Calculated properties

## Pd3RhTe6 [R3]
r²SCAN results
occupation n_4d per Pd atom: 9.2
E_F-referenced center of mass of the occupied Pd 4d partial DOS: -3.57 eV
occupation n_4d per Rh atom: 8.4
E_F-referenced center of mass of the occupied Rh 4d partial DOS: -2.75 eV
occupation n_5s per Te atom: 1.8
E_F-referenced center of mass of the occupied Te 5s partial DOS: -11.71 eV

## hexagonal Ti3C2Bi [P63/mmc, #194]
r²SCAN results
occupation n_6p per Bi atom: 3.5